First-principles data

B2NbW (P1) (P1 ordered phase, 60% dissimilar pairs) was studied in PET-OMAD-S (machine-learned potential), where its enthalpy of formation equals -0.65 eV atom⁻¹.
Within MACE-MPA-0 (machine-learned potential), Cd2CuO4Sn (Imm2) is found to have an enthalpy of formation of -0.94 eV atom⁻¹.
CaCsIO6Sr (R3) was studied in SCAN (remark: doubtful: it includes the strain energy of another functional's geometry), where its enthalpy of formation equals -1.95 eV atom⁻¹.
Ag3Bi2Ce (P-3m1) was studied in PBEsol, where its enthalpy of formation equals -0.18 eV atom⁻¹.
Al4Co2CuIr (R-3m) was studied in r2SCAN, where its enthalpy of formation equals -0.58 eV atom⁻¹.
CoMoW (Imm2) was studied in HSE06, where its enthalpy of formation equals 0.64 eV atom⁻¹.
BiLa6O6Sb (Cm) was studied in PBEsol, where its enthalpy of formation equals -2.87 eV atom⁻¹.
Within HSE06, BiCaLi (P4/nmm) (remark: doubtful: it includes the strain energy of another functional's geometry) is found to have an enthalpy of formation of -0.91 eV atom⁻¹.
MnPd6Ta (P4/mmm) was studied in r2SCAN-L (remark: doubtful: it includes the strain energy of another functional's geometry), where its enthalpy of formation equals -0.39 eV atom⁻¹.
AgSe8Y5 (I-4) was studied in PBEsol, where its enthalpy of formation equals -1.69 eV atom⁻¹.
PdCu4Ag (F-43m) was studied in SevenNet-l3i5 (machine-learned potential), where its enthalpy of formation equals -0.03 eV atom⁻¹.
Within N12, GeNSc3 (Pm-3m) is found to have an enthalpy of formation of -1.14 eV atom⁻¹.